Within r2SCAN+rVV10, a nanosheet of CoSb2O3Br2 (remark: not the ground state) is found to have an electron affinity of 3.92 eV. A (110)-cut slab of strontium pyrovanadate (thickness ≈ 12 Å, indices referred to the ordered cell) was studied in DFT (PBEsol), where its electron affinity equals 2.77 eV. Within HSEsol, a neutral I antisite on the Br site in a sheet of Bi2O2BrI (supercell of 24 atoms) (remark: doubtful) is found to have an electron affinity of 4.80 eV. Within DFT (r2SCAN), a (100) slab of FrGaSSe in No. 2 (film thickness 5.5 Å) is found to have an electron affinity of 1.92 eV. The (101) surface of Rb2TeBr4I2 in I4/m (12.7 Å film) was studied in r2SCAN+rVV10, where its electron affinity equals 4.05 eV. Within DFT-LDA, a (100) slab of Cd4HgS3Se2 in No. 44 (film thickness 8.4 Å) is found to have an electron affinity of 4.45 eV. Within DFT (PBEsol), a (11-20) slab of RbLiSnF6 in No. 149 (film thickness 10.8 Å) is found to have an electron affinity of 4.38 eV. Within DFT (PBEsol), a (001) slab of KZrF5 in No. 71 (film thickness 9.1 Å) is found to have an electron affinity of 3.42 eV. Within hybrid DFT (HSE06), a (100) slab of NaAsS2 in No. 15 (film thickness 13.2 Å) is found to have an electron affinity of 3.20 eV. A nanosheet of Bi2Se2Te in No. 160 (2-layer) was studied in HSE06+D3 (remark: doubtful), where its electron affinity equals 4.40 eV. A (11-20) slab of AcScTeO6 in No. 149 (film thickness 10.7 Å) was studied in hybrid DFT (HSE06), where its electron affinity equals 3.42 eV. A (11-20) slab of KZn4P3 in No. 166 (film thickness 6.0 Å) was studied in DFT (r2SCAN), where its electron affinity equals 3.55 eV.